{"formula": "D019 Ir3Mo", "case": "substitutional Pb impurity at the Mo site, 1 of 6 replaced", "xc": "PBEsol", "density of states within about 0.4 eV of the Fermi level [states/eV per atom]": 0.544}